Simulation summary

Calculations on SnCl4 adsorbed on dehydrated a-SiO2 (1.4 free OH nm⁻², strained and exposed Si) (1.45 nm² cell) with optB88-vdW//r2SCAN+rVV10 (remark: not checked against measurements; one patch of a glass that a learned potential made; the slab has a lower form) yield an energy change on adsorption of the intact molecule (negative if bound) of -0.94 eV.